Calculated properties

r2SCAN run on Ca2PF [Pmmn] finished: mean Bader basin volume (Ca) = 14.0 Å³, mean Bader basin volume (P) = 40.6 Å³, mean Bader basin volume (F) = 16.3 Å³
r2SCAN run on Mg5Zn4Al4 [I4/m] finished: mean Bader basin volume (Mg) = 7.7 Å³, mean Bader basin volume (Zn) = 32.5 Å³, mean Bader basin volume (Al) = 16.6 Å³